AlSb (F-43m, cubic), Ge_Sb center, 1/16 substitution by r2SCAN => cell parameter a 6.154 Å, mean dopant-site bond length (CN = 4) 2.479 Å, relative variation of the volume per atom -1.391 %
Ga2TeSe (P63mc), sheet, 3 layers by PBE+D3 (remark: doubtful) => EA 3.85 eV
ZrSnTe₄ (P-3m1, trigonal), Bi_Sn center, 1/4 substitution by rev-vdW-DF2 => density of states within about 0.4 eV of the Fermi energy 0.462 states/eV per atom
alpha-Co, (0001) facet, 18.1 Å thick by LDA (remark: doubtful: it includes the strain energy of another functional's geometry) => specific surface energy 3.06 J/m2; vs expt.: Co (β (HCP), P63/mmc): mean surface energy = 2.1 J/m²
TiNiGe (Pnma) by MACE-MPA-0+D3(BJ) (machine-learned potential) => mean atomic volume 13.6 Å3/atom
YSbI₆ (R3, rhombohedral), sheet, 1L nanosheet by PET-OMat-S+D3(BJ) (machine-learned potential) => cleaving energy 0.20 J/m2
Ge₄Si₃C₃ (Cm, monoclinic) by r²SCAN+D3(BJ) => density of states within about 0.4 eV of the Fermi energy 0.164 states/eV per atom
GeSi₂O₆ (C2, monoclinic), neutral V_O center (site 2 of 3), 36-site supercell by PBE => average outward movement of the atoms coordinating the defect site -0.274 Å, maximum host-atom displacement Δr_max 0.590 Å
Mo₆IrPt (Pm-3, cubic), Ag_Pt center, 1/4 substitution by PBE => substitution energy 1.98 eV
MnCoNi₆ (P4/mmm, tetragonal), neutral Ni_Co center, 32-site supercell by PBE => density of states within about 0.4 eV of the Fermi energy 1.217 states/eV per atom, spin polarisation of the electronic states near the Fermi level -48.60 %, net spin magnetisation per cell 35.15 μ_B, largest local magnetic moment (spin contribution) 3.294 μ_B
AlIr (R-3m, rhombohedral) by LAK => density of states within about 0.4 eV of the Fermi energy 0.477 states/eV per atom
InGaAl₄P₆ (Cm, monoclinic) by PBE+D3 => hole effective mass (harmonic mean over directions) 0.309 mₑ
Ga2AlAs2Sb (P3m1), Pb substituting for Ga (next to 1 As and 3 Sb), 1 in 8 by PBEsol (remark: doubtful: it includes the strain energy of another functional's geometry) => substitution energy 1.51 eV
ordered Hf₀.₇₅Zr₀.₂₅O₂ (I-42m, tetragonal), Cu_Hf center (site 1 of 2), 1/6 substitution by SCAN => net spin magnetisation per cell 1 μ_B, largest local magnetic moment (spin contribution) 0.427 μ_B
MnNiTe₂ (P-3m1, trigonal), (10-10) facet, 3.5 Å thick by PBE => computed band gap E_g 0.00 eV
MnNiAl₂ (P4/mmm, tetragonal), (110) facet, 4.0 Å thick by r2SCAN => specific surface energy 1.71 J/m2
fcc Cu, Ni_Cu center, 1/27 substitution by PBEsol (remark: doubtful) => substitution energy -0.07 eV
HfPtS₂Se₂ (Pm, monoclinic), sheet, 1L nanosheet by LDA (VWN) => computed minimum direct band gap 0.842 eV
ordered Ga₀.₈Al₀.₂P₀.₄As₀.₆ (R3m, rhombohedral), (11-20) facet, 7.8 Å thick by LDA => ionization energy 5.34 eV
ordered In₀.₄Ga₀.₄Al₀.₂Sb₀.₆As₀.₄ (Cm, monoclinic) by RPBE+D3 (remark: doubtful: it includes the strain energy of another functional's geometry) => mixing energy relative to In₂Ga₂AlSb₅ and In₂Ga₂AlAs₅ in the Cm structure 14.36 meV/atom
Hg2ZnTe3 (Imm2), (010) surface, 6.9 Å film by r²SCAN+rVV10 => ionization energy 5.22 eV
ordered TiGe₀.₅Si₁.₅ (C2, monoclinic), (100) facet, 8.4 Å thick by RPBE => computed band gap E_g 0.00 eV
TaNbCTe (Imm2, orthorhombic), (100) facet, 4.8 Å thick by PBE => E_vac − E_F 4.08 eV
ordered MgGe₀.₅Si₀.₅O₃ (R3, rhombohedral), neutral V_Mg center (site 1 of 2), 40-atom cell, chemical potentials of the pure elements by SevenNet-0 (machine-learned potential) => formation energy E_f 7.27 eV